Calculated properties

InAs (strain: +1.25%)
functional: HSE with spin-orbit coupling, exact exchange interpolated by composition
height of the lowest side valley (X or L): 1.21 eV

In4AsP3 at +1.8% strain
functional: HSE with spin-orbit coupling, exact exchange interpolated by composition
height of the lowest side valley (X or L): 0.915 eV